bare W(110), reaction Hf(MeCp)2Me2 → Hf(MeCp)Me2* + MeCp* (Hf(MeCp)2Me2 = dimethylbis(methylcyclopentadienyl)hafnium) at a full inhibitor layer of bis(dimethylamino)dimethylsilane (bound by SiMe2(NMe2)2 → SiC4H12N* + C2H6N*; 1.3 per nm²), 1.48 nm² cell, gas at 10 Pa / transition-state theory on r²SCAN+rVV10 (remark: not checked against measurements; from a constrained structure, not a true saddle; the final products' energy is unknown; the inhibitors move aside, over an unknown barrier; with estimated vibrations) / log10 of the net turnover frequency in s⁻¹ at 150 °C, neglecting competing reactions: -47.0 / log10 of the net turnover frequency in s⁻¹ at 250 °C, neglecting competing reactions: -38.7 / log10 of the net turnover frequency in s⁻¹ at 350 °C, neglecting competing reactions: -33.0
a-SiO2 (4.1 OH/nm²), reaction O-[C5H10F3Si]* + MoO2Cl2 → O-MoOCl2(O[C5H10F3Si])* at a full inhibitor layer of (dimethylamino)dimethyl(3,3,3-trifluoropropyl)silane (bound by SiMe2(C2H4CF3)(NMe2) + H* → SiC5H10F3* + C2H7N; 2.1 per nm²), 1.45 nm² cell, gas at 10 Pa / transition-state theory on rev-vdW-DF2//r²SCAN+rVV10 (remark: not checked against measurements; an unconfirmed saddle; one patch of a glass that a learned potential made; the slab has a lower form; with estimated vibrations) / log10 of the surface reaction rate constant relative to the adsorbed state, k in s⁻¹, T = 400 °C: -2.8
aminated m-HfO2(001) slab carrying bridge-bonded NH2 (3.8 nm⁻²) and bridge-bonded OH (3.8 nm⁻²), reaction MoO2Cl2 → MoO2Cl* + Cl*, 1.06 nm² cell / HSE06-D3(BJ)//r²SCAN+rVV10 (remark: r2SCAN+rVV10 missed its lab check on barriers; a lower path may exist; the slab has a lower form) / reaction barrier from the adsorbed state: 0.82 eV / ΔE‡ relative to the separated reactants: -1.32 eV
bare Cu(111), reaction HfCl4 → HfCl3* + Cl* at a full inhibitor layer of butanoic acid (bound by nPrCOOH → C4H7O2* + ½ H2; 6.1 per nm²), less one molecule per cell,, 1.48 nm² cell / optB88-vdW//r²SCAN+rVV10 (remark: not checked against measurements; the inhibitors move aside, over an unknown barrier) / ΔE_rxn (separated reactants → adsorbed products): -1.37 eV